Simulation summary

We ran r2SCAN on the point defect Cu_i in C (Fd-3m) (uncharged, spin magnetic moment 1 μB) (remark: rough, as its electronic state depends on the k-points; rough, as an atom is too loosely held to be harmonic; the force constants are rough) and found that its on-site force constant of Cu (softest direction) is 4.9 eV/Å², its on-site force constant of Cu (intermediate direction) is 33.3 eV/Å² and its on-site force constant of Cu (stiffest direction) is 71.1 eV/Å².